Computed values

formula  symmetry  case  theory  mean atomic volume [Å³/atom]
KLuSe2  P-3m1  -  PET-OMAD-S (machine-learned potential)  27
ordered Au2AgZn0.5Cd0.5  I4/mmm  +1% uniaxial deformation along [110]  HSE03  18
LiFe2IO6  R3  -  DFT-HSE06  12
AgInSb2  Pmm2  -  DFT-r2SCAN  24
WTaRuNi  Pmmm  -  DFT-PBEsol  14
Y2CoAl3  Cm  -  DFT-PBEsol  19
RbGe2N2I3  Pmmn  -  DFT-PBEsol  27
AuGaS2  P42/m  -  DFT-PBEsol  28